crystal  space group  system  functional  orbital magnetic moment of the most magnetic element [Bohr magnetons]
MoRuCoAl  Pmmm  on the lattice of TaRuCoAl  DFT-LDA  0.063
TiFe2Ga  P4/mmm  -  BEEF-vdW  0.022